Compound	Symmetry	Case	Theory	Remark	Hole effective mass (harmonic mean over directions) [m0]
ordered Sn0.5Ge0.5S0.5Se0.5	-	2D sheet, uniaxial Δa/a0 = -1%, with a the shortest lattice vector	GLLB-SC	-	0.189
AlPO4	I-4	-	GLLB-SC	-	4.488
ordered Sn0.375Si0.625	C2/c, No. 15	with the lattice vectors of Ge3Si5	GGA-PBE	doubtful: the gap is so narrow that the bands may be inverted	0.185
ordered SnS1.5Se0.5	Cm, No. 8	P = 3 GPa	DFT-LDA	-	0.945